Computed values

an extra Na atom in amorphous SiO2 of ordinary density, built by bond switching, charge +1, mean over cells' lowest sites; r2SCAN meta-GGA (remark: this method missed its lab check; the glass is a bond-switching model); shortest interatomic distance from Na 2.40 Å
Na interstitial in a-CaMgSi$_{2}$O$_{6}$, charge state q = +1, lowest-energy site per supercell, averaged over supercells; r2SCAN meta-GGA (remark: this method missed its lab check; a learned potential made the glass); shortest interatomic distance from Na 2.24 Å